DFT results

formula  case  theory  length of the breaking Ru-C bond in the transition state [Å]  d(C–H) at the transition state for the incipient bond [Å]  imaginary frequency of the transition state (magnitude, rigid slab) [cm^-1]  q_ads(TS), net Bader charge [e]  ΔE_ZPE‡ for the forward reaction [eV]
reaction Ru(CH2CHCH2)2(cod)* + H* → Ru(CH2CHCH2)(cod)* + CH3CHCH2* on Ru(0001)  cod: 1,5-cyclooctadiene  rev-vdW-DF2  2.65  1.40  717  -0.04  -0.08